crystal & space group & method & atomic volume [Å3/atom] \\
\hline
Ti$_2$TaIr & P4$_2$/mmc & DFT-r2SCAN & 16 \\